Relaxed structures from a DFT study of interstitial C near the interface of SiO2 on 4H-SiC(1-100)

They can include metastable forms and reference structures, such as a clean host or a free molecule. Learned potentials proposed many of the starting structures, and made any amorphous part.

A periodic cell (C81H4O69Si112, charge -3, net moment 1 μB), relaxed in r2SCAN:
266
Lattice="12.3112 0 0 0 10.0772 0 -0.1149 0.7693 25.09" pbc="T T T"
C 4.599 7.196 0.117
Si 7.625 5.208 0.178
Si 4.527 5.292 0.169
C 7.713 7.09 0.167
C 1.44 7.177 0.242
H 3.008 10.028 0.162
Si 1.452 5.293 0.3
Si 10.711 5.145 0.356
C 10.729 7.027 0.356
C 6.058 4.574 1.04
Si 6.17 7.776 1.03
Si 6.063 2.703 1.126
Si 3.004 2.789 1.119
C 9.133 4.546 1.146
Si 3.041 7.766 1.089
Si 9.157 7.782 1.105
C 6.13 9.669 1.138
Si 9.155 2.705 1.215
Si 12.261 2.654 1.16
C 12.279 4.534 1.168
C 3.014 4.682 1.171
Si 12.242 7.757 1.191
C 3.012 9.636 1.187
C 12.194 9.642 1.196
C 9.156 9.674 1.173
Si 1.469 0.195 2.029
Si 4.567 0.205 2.004
C 1.501 2.09 2.025
C 4.519 2.105 2.006
Si 7.63 0.194 2.071
Si 10.68 0.19 2.091
C 7.599 2.093 2.057
C 10.713 2.086 2.078
Si 6.098 5.229 2.849
C 6.126 7.123 2.841
Si 9.166 5.229 2.903
Si 12.267 5.206 2.939
Si 3.032 5.258 2.931
C 3.04 7.144 2.897
C 9.202 7.12 2.906
C 12.271 7.105 2.949
Si 1.494 2.709 3.808
Si 4.549 2.715 3.789
Si 7.629 2.715 3.812
Si 10.72 2.71 3.83
C 1.499 4.599 3.833
C 4.571 4.604 3.794
C 7.63 4.602 3.794
C 10.714 4.596 3.816
Si 7.655 7.74 3.77
Si 10.722 7.735 3.817
Si 1.503 7.751 3.808
Si 4.592 7.755 3.761
C 1.481 9.639 3.814
C 4.576 9.644 3.792
C 7.646 9.629 3.834
C 10.715 9.623 3.849
Si 3.035 0.186 4.688
Si 6.104 0.189 4.694
Si 9.184 0.184 4.722
Si 12.258 0.186 4.714
C 3.023 2.083 4.696
C 6.092 2.085 4.684
C 9.177 2.084 4.711
C 12.263 2.085 4.707
Si 1.496 5.229 5.604
Si 4.579 5.233 5.567
Si 7.648 5.233 5.569
Si 10.727 5.231 5.587
C 1.504 7.122 5.597
C 4.588 7.129 5.561
C 7.661 7.123 5.567
C 10.735 7.121 5.601
Si 6.11 2.706 6.448
Si 3.027 2.706 6.464
Si 9.193 2.707 6.481
Si 12.263 2.707 6.476
C 3.044 4.598 6.487
C 6.111 4.595 6.456
C 9.194 4.597 6.476
C 12.26 4.598 6.492
Si 3.047 7.749 6.473
Si 12.275 7.748 6.491
Si 6.132 7.751 6.456
Si 9.193 7.75 6.478
C 3.038 9.634 6.471
C 6.12 9.637 6.472
C 9.203 9.635 6.495
C 12.269 9.634 6.491
C 4.574 2.081 7.324
C 7.65 2.077 7.349
Si 4.578 10.262 7.343
C 1.482 2.076 7.357
C 10.736 2.09 7.392
Si 1.498 10.25 7.368
Si 7.663 10.253 7.362
Si 10.739 10.267 7.385
Si 6.119 5.228 8.221
C 6.142 7.118 8.233
Si 3.054 5.227 8.27
Si 9.208 5.233 8.251
Si 12.259 5.229 8.27
C 3.063 7.118 8.263
C 9.211 7.123 8.261
C 12.269 7.118 8.28
Si 1.481 2.696 9.123
Si 4.588 2.705 9.074
Si 7.658 2.705 9.113
C 1.488 4.588 9.144
C 7.654 4.595 9.089
Si 1.512 7.749 9.133
Si 4.625 7.735 9.131
Si 7.673 7.754 9.134
C 4.594 9.62 9.12
C 7.681 9.634 9.142
Si 10.747 2.714 9.178
C 4.608 4.593 9.161
C 10.729 4.605 9.204
Si 10.733 7.752 9.173
C 1.499 9.629 9.155
C 10.759 9.641 9.176
C 3.046 2.048 9.911
C 6.105 2.069 9.953
C 9.193 2.08 10.016
Si 3.05 10.23 10.01
Si 6.137 10.26 9.993
Si 9.212 10.276 10.045
C -0.02 2.098 10.11
Si -0.011 10.27 10.093
Si 7.655 5.236 10.832
Si 1.49 5.236 10.907
C 1.527 7.126 10.923
C 4.673 7.11 10.922
C 7.69 7.133 10.932
Si 4.654 5.218 10.968
Si 10.726 5.255 11.006
C 10.721 7.147 10.988
Si 3.037 2.694 11.605
Si 6.072 2.672 11.7
C 3.04 4.586 11.738
Si 9.214 2.678 11.783
C 6.216 4.547 11.85
C 9.132 4.557 11.761
Si 3.122 7.697 11.767
Si -0.022 7.765 11.801
Si 6.181 7.802 11.83
C 3.086 9.564 11.797
C 6.145 9.669 11.762
C 9.236 9.688 11.839
Si -0.01 2.745 11.924
C -0.038 4.644 11.926
Si 9.189 7.814 11.872
C -0.005 9.622 11.899
C 4.522 2.084 12.576
C 7.609 2.109 12.617
Si 4.605 10.266 12.649
C 1.62 2.04 12.654
C 10.738 2.079 12.717
Si 1.586 10.215 12.7
Si 7.658 10.325 12.654
Si 10.774 10.277 12.796
O 8.713 4.94 13.135
O 3.286 6.925 13.228
O -0.054 7.101 13.307
Si 3.003 5.332 13.441
Si 7.17 4.444 13.505
O 6.407 7.497 13.466
O 8.994 7.559 13.511
Si 0.097 5.504 13.605
H 10.668 2.473 13.74
O 7.318 2.833 13.877
O 2.141 2.529 13.956
Si 3.788 2.774 14.107
H 4.649 9.833 14.062
O 1.578 5.241 14.191
O 1.781 9.719 14.247
O 7.631 9.724 14.182
O 4.028 4.403 14.307
Si 7.68 8.096 14.343
O 10.855 9.833 14.382
O 11.406 5.1 14.805
O 6.692 5.126 14.851
O 4.267 2.072 15.456
Si 1.824 8.992 15.696
O 2.842 7.72 15.781
O 7.693 7.824 15.94
Si 11.231 9.393 15.901
O 0.289 8.516 15.965
O 11.094 3.071 16.404
Si 11.386 4.665 16.363
Si 6.173 5.169 16.377
O 5.149 6.418 16.422
O 10.01 8.63 16.598
O 11.546 0.593 16.826
Si 4.078 7.541 16.846
O 2.339 10.065 16.814
Si 4.261 2.836 16.884
O 5.543 3.788 16.94
O 3.009 3.853 17.012
O 4.71 9.057 17.01
O 0.507 4.908 17.124
O 10.185 5.412 17.114
O 7.497 5.248 17.249
Si 8.56 8.333 17.264
Si 11.76 2.028 17.451
O 1.01 2.4 17.657
Si 3.693 10.136 17.74
Si 1.608 3.902 17.795
O 4.235 1.586 17.909
Si 8.855 5.506 18.041
O 7.876 9.615 18.011
O 3.432 7.138 18.266
O 8.746 7.114 18.35
O 11.114 2.218 18.907
O 8.943 4.342 19.172
O 3.43 9.592 19.233
O 1.943 4.279 19.323
Si 3.726 8.017 19.636
O 9.773 9.799 19.582
Si 8.164 10.159 19.568
O 8.019 1.76 19.788
O 5.287 7.799 19.93
O 12.074 8.283 20.145
Si 8.635 3.219 20.351
Si 11.38 2.199 20.512
O 2.446 7.603 20.557
O 7.238 9.325 20.596
Si 10.929 9.363 20.638
Si 1.321 4.38 20.817
O 0.585 5.821 20.917
O 11.707 0.685 20.975
O 0.27 3.165 20.976
Si 0.898 7.421 20.977
O 10.007 2.788 21.111
O 6.916 6.575 21.354
Si 6.273 8.11 21.357
O 7.839 4.108 21.462
O 10.055 8.781 21.824
O 2.506 4.159 21.927
O 4.784 8.338 22.102
Si 7.887 5.595 22.192
O 9.368 6.317 22.218
O 0.724 7.914 22.493
Si 9.51 7.81 22.989
O 6.858 8.502 23.033
O 2.84 9.201 23.334
Si 2.753 4.515 23.489
Si 4.427 8.945 23.541
O 7.419 5.367 23.746
Si 1.33 8.822 23.669
O 0.63 10.3 23.661
O 4.98 10.494 23.665
O 7.598 1 23.827
O 4.1 5.41 23.757
C 7.981 8.257 23.832
O 10.439 0.868 23.861
O 1.452 5.418 23.886
O 10.786 8.02 24.023
H 10.638 5.453 24.052
Si 6.13 1.131 24.528
Si 11.902 1.042 24.569
Si 9.019 1.186 24.585
O 2.832 3.261 24.561
O 5.882 2.738 24.742
O 12.167 2.659 24.77
O 9.08 2.82 24.818

A periodic cell (C81H4O69Si112, charge -3, net moment 1 μB), relaxed in r2SCAN:
266
Lattice="12.3112 0 0 0 10.0772 0 -0.1149 0.7693 25.09" pbc="T T T"
Si 4.52 5.293 0.197
Si 7.589 5.28 0.194
C 1.46 7.197 0.215
C 4.589 7.193 0.164
H 3.026 10.044 0.181
Si 10.71 5.175 0.321
Si 1.454 5.309 0.31
C 7.642 7.074 0.326
C 10.681 7.071 0.298
Si 6.068 2.714 1.141
Si 3.005 2.799 1.132
C 6.046 4.588 1.067
C 9.133 4.573 1.122
Si 6.164 7.749 1.092
Si 9.105 7.749 1.117
Si 3.038 7.774 1.116
Si 12.23 7.775 1.145
Si 9.161 2.734 1.219
Si 12.265 2.673 1.161
C 12.27 4.564 1.168
C 3.005 4.69 1.19
C 3.02 9.645 1.204
C 6.132 9.656 1.201
C 9.171 9.669 1.191
C 12.211 9.654 1.193
Si 1.473 0.207 2.043
Si 4.571 0.21 2.041
C 1.5 2.105 2.036
C 4.522 2.114 2.021
Si 7.643 0.203 2.093
Si 10.692 0.195 2.098
C 7.611 2.106 2.067
C 10.718 2.099 2.077
Si 6.082 5.247 2.879
Si 12.253 5.223 2.942
Si 9.157 5.251 2.898
C 6.08 7.139 2.92
C 9.192 7.14 2.938
C 12.252 7.122 2.922
C 3.022 7.156 2.919
Si 3.02 5.269 2.952
Si 1.486 2.724 3.821
Si 4.543 2.727 3.807
Si 7.628 2.728 3.825
Si 10.716 2.725 3.836
C 1.484 4.614 3.845
C 4.556 4.615 3.818
C 7.624 4.615 3.801
C 10.703 4.612 3.819
Si 7.638 7.748 3.805
Si 10.713 7.75 3.827
Si 1.481 7.763 3.812
Si 4.565 7.767 3.812
C 1.474 9.653 3.827
C 4.562 9.656 3.826
C 7.646 9.643 3.857
C 10.716 9.639 3.86
Si 3.023 0.2 4.712
Si 6.098 0.202 4.716
Si 9.183 0.196 4.739
Si 12.251 0.202 4.729
C 3.014 2.097 4.712
C 6.089 2.098 4.698
C 9.175 2.097 4.723
C 12.256 2.099 4.718
Si 1.482 5.242 5.618
Si 4.564 5.245 5.591
Si 7.64 5.244 5.582
Si 10.716 5.244 5.596
C 1.486 7.135 5.605
C 4.563 7.139 5.603
C 7.649 7.133 5.596
C 10.729 7.133 5.614
Si 3.017 2.718 6.481
Si 6.103 2.717 6.464
Si 9.186 2.719 6.495
Si 12.253 2.719 6.491
C 3.029 4.609 6.506
C 6.101 4.606 6.472
C 9.184 4.609 6.489
C 12.247 4.609 6.505
Si 3.026 7.76 6.498
Si 6.118 7.761 6.482
Si 9.184 7.761 6.496
Si 12.263 7.759 6.509
C 3.025 9.646 6.492
C 6.111 9.648 6.491
C 9.196 9.646 6.512
C 12.26 9.646 6.506
C 4.566 2.092 7.339
C 1.472 2.087 7.372
C 7.642 2.088 7.364
C 10.727 2.101 7.407
Si 1.486 10.261 7.387
Si 4.568 10.272 7.36
Si 7.655 10.263 7.381
Si 10.73 10.279 7.401
Si 6.109 5.238 8.239
Si 3.04 5.237 8.289
Si 9.197 5.243 8.267
Si 12.247 5.24 8.286
C 3.047 7.128 8.286
C 6.131 7.128 8.255
C 9.2 7.133 8.28
C 12.257 7.128 8.297
Si 1.47 2.705 9.139
Si 4.578 2.714 9.091
Si 7.648 2.715 9.131
C 7.643 4.605 9.107
C 4.585 9.629 9.136
Si 10.736 2.724 9.195
C 1.476 4.597 9.16
C 4.598 4.603 9.177
C 10.717 4.615 9.221
Si 4.614 7.744 9.152
Si 1.498 7.758 9.154
Si 7.662 7.763 9.157
Si 10.721 7.761 9.192
C 1.487 9.639 9.172
C 7.671 9.644 9.16
C 10.748 9.651 9.191
C 3.037 2.056 9.925
C 6.094 2.078 9.972
C 9.183 2.089 10.032
Si 3.04 10.238 10.025
Si 6.126 10.268 10.013
C -0.031 2.107 10.124
Si -0.023 10.279 10.108
Si 9.202 10.285 10.064
Si 1.478 5.243 10.924
Si 7.643 5.245 10.853
C 1.514 7.133 10.941
C 4.665 7.119 10.941
Si 4.644 5.227 10.986
Si 10.714 5.265 11.024
C 7.679 7.142 10.956
C 10.707 7.157 11.007
Si 3.028 2.703 11.621
Si 6.06 2.68 11.721
Si 9.203 2.688 11.8
C 3.03 4.591 11.752
C 9.12 4.566 11.781
Si 3.111 7.702 11.781
Si -0.035 7.772 11.82
C 3.075 9.57 11.811
C 6.135 9.677 11.782
Si -0.023 2.755 11.937
C 6.204 4.556 11.872
C -0.049 4.652 11.939
Si 6.174 7.809 11.861
Si 9.177 7.824 11.9
C -0.018 9.63 11.909
C 9.224 9.697 11.856
C 4.508 2.09 12.599
C 7.598 2.117 12.633
C 1.606 2.052 12.662
C 10.727 2.088 12.731
Si 1.572 10.229 12.703
Si 4.592 10.272 12.666
Si 7.648 10.332 12.677
Si 10.765 10.287 12.812
O 8.702 4.95 13.155
O 3.283 6.92 13.233
O 12.243 7.105 13.324
Si 7.161 4.45 13.531
Si 2.992 5.33 13.456
O 6.403 7.51 13.498
O 8.983 7.575 13.538
Si 0.084 5.507 13.621
H 10.657 2.481 13.755
O 7.309 2.838 13.893
O 2.12 2.536 13.967
Si 3.767 2.769 14.133
H 4.634 9.833 14.077
O 1.566 5.248 14.205
O 7.622 9.74 14.204
O 4.009 4.398 14.333
O 1.765 9.753 14.253
Si 7.676 8.113 14.39
O 10.857 9.842 14.391
O 11.391 5.084 14.811
O 6.685 5.114 14.889
O 4.222 2.047 15.481
O 2.849 7.725 15.691
Si 1.811 8.984 15.674
O 0.29 8.489 15.942
Si 11.231 9.37 15.905
O 7.683 7.857 15.987
O 11.097 3.038 16.401
Si 11.368 4.637 16.367
Si 6.16 5.122 16.415
O 5.104 6.353 16.465
O 10.025 8.574 16.569
O 11.568 0.562 16.836
Si 4.021 7.485 16.8
O 2.333 10.02 16.822
Si 4.246 2.783 16.924
O 5.539 3.727 16.958
O 3.013 3.821 17.077
O 0.495 4.886 17.119
O 10.156 5.366 17.114
O 4.684 8.969 17.07
O 7.463 5.232 17.31
Si 8.585 8.374 17.318
Si 11.754 2.001 17.461
O 1.004 2.383 17.681
Si 1.588 3.89 17.817
Si 3.668 10.068 17.766
O 4.212 1.515 17.939
Si 8.845 5.501 18.067
O 7.978 9.659 18.076
O 3.229 7.065 18.154
O 8.754 7.104 18.363
O 11.109 2.208 18.915
O 8.948 4.377 19.235
O 3.359 9.468 19.245
O 1.891 4.311 19.343
O 9.955 9.63 19.38
Si 3.51 7.862 19.545
O 8.085 1.771 19.738
Si 8.297 10.094 19.765
O 0.143 8.38 19.88
O 4.983 7.464 19.994
O 6.945 9.091 20.22
Si 8.658 3.188 20.363
Si 11.152 9.282 20.392
Si 11.384 2.161 20.52
O 2.457 7.379 20.636
Si 1.27 4.379 20.838
O 11.742 10.714 20.939
O 0.289 3.111 20.999
O 0.467 5.794 20.951
Si 0.875 7.379 20.959
Si 6.17 7.922 21.006
O 10.043 2.799 21.135
O 6.959 6.528 21.288
O 7.857 4.066 21.516
O 10.68 8.184 21.466
C 8.695 10.021 21.648
O 2.479 4.192 21.935
Si 7.809 5.536 22.241
O 9.229 6.327 22.447
O 5.412 8.277 22.408
O 8.438 8.932 22.441
O 0.734 7.933 22.467
Si 9.676 7.869 22.658
O 2.955 9.026 23.151
Si 2.741 4.533 23.497
Si 1.418 8.812 23.619
Si 4.511 8.887 23.587
O 0.744 10.313 23.68
O 5.014 10.446 23.718
O 4.085 5.437 23.771
O 7.277 5.386 23.767
O 7.622 0.922 23.934
O 10.479 0.882 23.894
O 1.439 5.429 23.899
H 10.712 5.476 24.023
O 10.563 8.19 23.978
Si 11.964 1.05 24.567
Si 6.147 1.101 24.6
Si 9.058 1.221 24.621
O 2.838 3.279 24.569
O -0.108 2.671 24.771
O 5.896 2.713 24.769
O 9.085 2.848 24.815

A periodic cell (C81H4O69Si112, charge -2), relaxed in r2SCAN:
266
Lattice="12.3112 0 0 0 10.0772 0 -0.1149 0.7693 25.09" pbc="T T T"
C 4.604 7.195 0.114
Si 7.629 5.206 0.179
Si 4.529 5.292 0.165
C 7.72 7.095 0.168
C 1.446 7.177 0.239
H 3.012 10.029 0.161
Si 1.456 5.293 0.296
Si 10.716 5.146 0.355
C 10.732 7.029 0.358
C 6.061 4.575 1.039
Si 6.171 7.776 1.029
Si 6.068 2.704 1.122
Si 3.008 2.791 1.116
C 9.137 4.55 1.147
Si 3.045 7.766 1.084
Si 9.165 7.782 1.115
C 6.133 9.669 1.14
Si 9.159 2.709 1.217
Si 12.265 2.656 1.158
C 12.283 4.536 1.168
C 3.017 4.683 1.171
Si 12.248 7.758 1.186
C 3.017 9.636 1.186
C 12.199 9.643 1.196
C 9.164 9.674 1.173
Si 1.474 0.196 2.025
Si 4.571 0.209 2.001
C 1.505 2.091 2.025
C 4.524 2.107 2.004
Si 7.635 0.193 2.068
Si 10.686 0.194 2.09
C 7.604 2.093 2.059
C 10.718 2.088 2.078
Si 6.101 5.229 2.847
C 6.13 7.123 2.842
Si 9.169 5.23 2.903
Si 12.27 5.206 2.937
Si 3.035 5.258 2.928
C 3.044 7.146 2.897
C 9.206 7.121 2.911
C 12.275 7.106 2.948
Si 1.497 2.711 3.805
Si 4.553 2.716 3.784
Si 7.632 2.716 3.811
Si 10.724 2.711 3.828
C 1.501 4.6 3.834
C 4.574 4.604 3.795
C 7.632 4.604 3.795
C 10.718 4.597 3.817
Si 7.657 7.742 3.768
Si 10.728 7.736 3.815
Si 1.507 7.752 3.805
Si 4.596 7.756 3.758
C 1.485 9.639 3.814
C 4.579 9.646 3.794
C 7.649 9.629 3.834
C 10.719 9.626 3.853
Si 3.034 0.189 4.683
Si 6.11 0.189 4.69
Si 9.184 0.186 4.717
Si 12.265 0.186 4.71
C 3.027 2.084 4.696
C 6.095 2.086 4.685
C 9.181 2.085 4.712
C 12.267 2.085 4.707
Si 1.499 5.23 5.602
Si 4.582 5.233 5.564
Si 7.651 5.233 5.567
Si 10.73 5.231 5.585
C 1.509 7.125 5.599
C 4.592 7.129 5.561
C 7.666 7.125 5.571
C 10.739 7.121 5.601
Si 6.113 2.708 6.445
Si 3.031 2.709 6.46
Si 9.196 2.71 6.479
Si 12.267 2.711 6.474
C 3.047 4.6 6.488
C 6.113 4.597 6.457
C 9.196 4.599 6.476
C 12.262 4.6 6.494
Si 3.056 7.746 6.468
Si 6.131 7.75 6.451
Si 9.201 7.747 6.474
Si 12.274 7.747 6.486
C 3.039 9.635 6.473
C 6.124 9.637 6.473
C 9.204 9.636 6.498
C 12.274 9.634 6.493
C 4.578 2.081 7.323
C 7.653 2.083 7.349
Si 4.583 10.261 7.343
C 1.486 2.083 7.357
C 10.74 2.091 7.392
Si 1.499 10.264 7.365
Si 7.664 10.266 7.36
Si 10.744 10.267 7.386
Si 6.121 5.228 8.22
C 6.146 7.12 8.234
Si 3.053 5.226 8.27
Si 9.207 5.231 8.25
Si 12.261 5.229 8.271
C -0.036 7.121 8.281
C 3.063 7.12 8.264
C 9.211 7.124 8.261
Si 1.483 2.699 9.122
Si 4.589 2.706 9.072
Si 7.66 2.708 9.111
C 1.489 4.59 9.147
C 7.655 4.597 9.091
Si 1.515 7.745 9.144
Si 4.625 7.734 9.132
Si 7.677 7.75 9.143
C 4.595 9.618 9.119
C 7.681 9.635 9.141
Si 10.749 2.714 9.178
C 4.608 4.596 9.162
C 10.728 4.607 9.206
Si 10.732 7.751 9.174
C 1.501 9.632 9.154
C 10.759 9.64 9.176
C 3.049 2.049 9.912
C 6.108 2.071 9.953
C 9.194 2.079 10.016
Si 3.06 10.228 10.006
Si 6.13 10.263 9.988
Si 9.219 10.272 10.043
C -0.016 2.1 10.112
Si -0.019 10.272 10.087
Si 7.654 5.235 10.835
Si 1.489 5.236 10.912
C 1.526 7.128 10.928
C 4.673 7.114 10.926
C 7.688 7.134 10.934
Si 4.653 5.22 10.972
Si 10.726 5.258 11.01
C 10.72 7.152 10.991
Si 3.039 2.698 11.608
Si 6.073 2.676 11.702
C 3.039 4.588 11.741
Si 9.216 2.683 11.785
C 9.131 4.559 11.763
Si 3.118 7.699 11.77
Si -0.021 7.766 11.807
Si 6.184 7.801 11.833
C 3.081 9.569 11.797
C 6.147 9.675 11.759
C 9.231 9.693 11.839
Si -0.009 2.752 11.93
C 6.216 4.549 11.851
C -0.038 4.649 11.928
Si 9.183 7.816 11.874
C -0.005 9.627 11.894
C 4.523 2.089 12.577
C 7.61 2.114 12.621
Si 4.602 10.276 12.649
C 1.621 2.046 12.659
C 10.738 2.086 12.718
Si 1.585 10.215 12.715
Si 7.657 10.325 12.67
Si 10.773 10.287 12.8
O 8.713 4.941 13.136
O 3.289 6.929 13.228
O -0.058 7.107 13.31
Si 3.003 5.336 13.447
Si 7.17 4.447 13.512
O 6.399 7.502 13.466
O 8.986 7.563 13.509
Si 0.094 5.509 13.614
H 10.664 2.48 13.742
O 7.319 2.833 13.876
O 2.143 2.529 13.955
Si 3.791 2.777 14.115
H 4.644 9.826 14.054
O 1.577 5.245 14.19
O 7.624 9.723 14.189
O 4.029 4.405 14.307
O 1.773 9.721 14.253
Si 7.673 8.092 14.351
O 10.851 9.824 14.374
O 11.4 5.102 14.806
O 6.684 5.126 14.853
O 4.271 2.071 15.458
Si 1.816 8.988 15.705
O 2.836 7.719 15.774
O 7.685 7.819 15.944
Si 11.224 9.39 15.902
O 0.28 8.511 15.96
O 11.091 3.071 16.399
Si 11.383 4.665 16.367
Si 6.168 5.168 16.384
O 5.142 6.417 16.42
O 9.998 8.631 16.592
O 11.543 0.595 16.814
Si 4.07 7.538 16.845
O 2.331 10.063 16.817
Si 4.258 2.833 16.89
O 5.54 3.787 16.943
O 3.003 3.847 17.006
O 4.701 9.054 17.009
O 0.506 4.908 17.12
O 10.182 5.41 17.119
O 7.497 5.248 17.246
Si 8.553 8.329 17.27
Si 11.755 2.028 17.449
O 1.004 2.399 17.66
Si 3.687 10.132 17.744
Si 1.605 3.901 17.795
O 4.229 1.581 17.911
Si 8.851 5.502 18.045
O 7.864 9.61 18.013
O 3.415 7.133 18.259
O 8.742 7.111 18.353
O 11.102 2.211 18.902
O 8.933 4.338 19.175
O 3.423 9.585 19.234
O 1.943 4.282 19.321
Si 3.712 8.008 19.63
O 9.764 9.789 19.579
Si 8.157 10.154 19.569
O 8.013 1.751 19.794
O 5.275 7.785 19.918
O 12.065 8.274 20.148
Si 8.631 3.211 20.352
Si 11.376 2.195 20.507
O 2.439 7.595 20.559
O 7.23 9.314 20.597
Si 10.924 9.361 20.633
Si 1.318 4.376 20.814
O 0.578 5.813 20.922
O 11.702 0.681 20.97
O 0.269 3.159 20.967
Si 0.891 7.413 20.978
O 10.004 2.784 21.11
Si 6.26 8.097 21.33
O 6.908 6.567 21.35
O 7.836 4.1 21.467
O 10.047 8.788 21.825
O 2.503 4.154 21.925
O 4.787 8.335 22.097
Si 7.878 5.586 22.189
O 9.355 6.318 22.223
O 0.721 7.911 22.496
Si 9.51 7.808 22.98
O 6.855 8.482 23.041
O 2.844 9.2 23.332
Si 2.753 4.512 23.484
Si 4.431 8.943 23.534
O 7.415 5.37 23.748
Si 1.334 8.821 23.663
O 0.634 10.3 23.661
O 4.993 10.487 23.661
O 7.61 0.983 23.835
O 4.101 5.408 23.755
C 7.96 8.233 23.824
O 10.442 0.87 23.863
O 1.454 5.416 23.886
H 10.64 5.458 24.049
O 10.772 8.032 24.026
Si 6.137 1.128 24.526
Si 11.908 1.044 24.566
Si 9.028 1.2 24.588
O 2.836 3.261 24.561
O 5.894 2.735 24.74
O 12.171 2.66 24.771
O 9.08 2.83 24.818
